LDA run on Pd2NiSn4 [R-3m] (remark: doubtful: it includes the strain energy of another functional's geometry) finished: formation energy from the elements = -0.32 eV atom⁻¹
HISS run on Pd1 S2 V1 [P6̄m2] finished: electronic density of states near the Fermi level (within about 0.4 eV) = 0.310 states/eV per atom